Calculated properties

Within r2SCAN meta-GGA, LaAgO (P4/nmm) is found to have a ΔHf of -2.1 eV per atom. Within HSE06 hybrid DFT, tetragonal ScTiPd2 (#123) is found to have a N(E) within ~0.2 eV of EF of 0.705 states/eV per atom and a ⟨vF⟩ of 4.393 10⁵ m/s.